Computed values

a Si dangling bond (two O neighbors and one Si neighbor) near the interface between SiO2 and Si0.75Ge0.25(110) pseudomorphically strained to Si (1.4 Å into the amorphous SiO2 from interface 1, total charge -1, reaction: Si-H → H in one of that atom's back bonds) was studied in r2SCAN + transition-state theory with a kT/h prefactor (remark: one path at one site in one model; the bonds that change differ from those named; an end point may not be fully relaxed; the reactants have a lower arrangement; the same calculation in HSE06 missed its lab check), where its decadic logarithm of the forward rate constant in 1/s, corrected for zero-point energy, at 125 °C equals 10.8 and its decadic logarithm of the forward rate constant in 1/s, corrected for zero-point energy, at 400 °C equals 11.9. the elementary step cyclo[C(CH3)(SiCl2)CHCHCHCH]* → cyclo[C(CH3)(SiCl)CHCHCHCH]* + Cl* on ZrSi2(021) with Si termination (lattice setting c < a < b) was studied in harmonic transition-state theory on rev-vdW-DF2 (remark: this method missed its lab check on barriers), where its log10 of the forward rate coefficient in s⁻¹ at 200 °C equals 9.2, its log10 of the forward rate coefficient in s⁻¹ at 300 °C equals 9.8, its log10 of the forward rate coefficient in s⁻¹ at 400 °C equals 10.1 and its base-10 logarithm of the per-site reverse rate constant in s⁻¹ at 300 °C and unit coverages equals 4.2.